Simulation summary

Compound  Symmetry  Case  Method  Remark  Energy of substitution [eV]
monoclinic strontium lanthanum tin oxide (SrLa2SnO6)  P21/c, no. 14  In at the Sn position (In(Sn)), 1 out of 4  BLYP  doubtful: it includes the strain energy of another functional's geometry  0.7
stannite Cu2CdSnSe4  -  S at the Se position (S(Se)), 1 out of 16  r2SCAN meta-GGA  -  -0.1